Calculated properties

Q: What does rev-vdW-DF2 give for orthorhombic ZnSiN2 (Pna21)?
A: The hole mass (harmonic mean over directions) is 1.154 m_e.

Task: estimate the AM05+U result for LiZnSb (P6₃mc) (-2.4% [010] uniaxial strain).
Answer: hole mass (harmonic mean over directions) 0.261 m_e

Q: What does r²SCAN give for BaCaHf₂O₆ (P4/mmm) (using the BaSrHf₂O₆ cell parameters) (remark: doubtful)?
A: The hole mass (harmonic mean over directions) is 1.292 m_e.

Task: estimate the r²SCAN result for CdMgC₂S₆ (R-3) (biaxially strained by -0.5% in the (0001) plane).
Answer: hole mass (harmonic mean over directions) 1.120 m_e, energy relative to the unstrained cell 0.374 meV/atom and mean in-plane stress, positive in tension -0.583 GPa

Task: estimate the PBE result for 8H-SiC (P6₃mc) (biaxially strained by -0.8% in the (0001) plane).
Answer: hole mass (harmonic mean over directions) 0.713 m_e, energy relative to the unstrained cell 2.894 meV/atom and mean in-plane stress, positive in tension -4.779 GPa
In the lab, unstrained SiC (4H, P63mc) shows a hole mass of 1 m_e (300 K).

Task: estimate the PBE result for Ge₂ZrTiO₆ (I4mm).
Answer: hole mass (harmonic mean over directions) 0.736 m_e

Task: estimate the PBE+D3(BJ) result for ordered SnS₁.₂₅Se₀.₇₅ (P3m1).
Answer: hole mass (harmonic mean over directions) 0.583 m_e

Task: estimate the r²SCAN result for BaSrHf₂O₆ (P4/mmm) ([110]–[001] shear strain: +4.5%) (remark: doubtful).
Answer: hole mass (harmonic mean over directions) 1.286 m_e

Q: What does mBJ give for Ag₂H₂OTe (Pm)?
A: The hole mass (harmonic mean over directions) is 0.671 m_e.

Task: estimate the r²SCAN result for LuSc₂AlN₄ (I-4m2).
Answer: hole mass (harmonic mean over directions) 0.334 m_e

Task: estimate the PBE+U result for Ba3SnTi2O9 (Cmmm).
Answer: hole mass (harmonic mean over directions) 1.129 m_e

Q: What does PBEsol give for YAlO3 (R-3c)?
A: The hole mass (harmonic mean over directions) is 0.924 m_e.